We ran r2SCAN+rVV10 on r2SCAN geometries on cleavage along a (100) plane decorated with F interstitials in Cu in Fm-3m (fluorine sheet concentration 3.92/nm², equivalent to 1 in every 4 primitive planar cells, neutral supercell, split at an interlayer distance of 1.79 Å) (remark: not checked against measurements) and found that its E_seg per F atom (bulk → relaxed cleavage surface, negative values weaken cohesion) is -3.53 eV, its relative shift of the relaxed separation work from the pure-crystal value is -54.4 % and its relaxed W_sep (total for the two surfaces) is 1.856 J/m^2.